Computed values

HfGa2MgO6 (space group R3), -1.2% uniaxial strain along [11-20] by DFT-PBEsol -> lowest optical phonon at the zone centre (negative if imaginary) 139.8 cm⁻¹, mean electronic relative permittivity 4.304, long-wavelength refractive index (mean over directions) 2.075
In2SeS (space group R3m), on the lattice of Y2SeS by MACE-MPA-0 (machine-learned potential) -> lowest optical phonon at the zone centre (negative if imaginary) 72.22 cm⁻¹
Cu2ThK2S4 (space group C2/m), +0.5% biaxial strain in the (100) plane by DFT-PBEsol -> lowest optical phonon at the zone centre (negative if imaginary) 70.62 cm⁻¹
ZnIn2Se4 (space group P-42m) by HISS -> lowest optical phonon at the zone centre (negative if imaginary) 60.30 cm⁻¹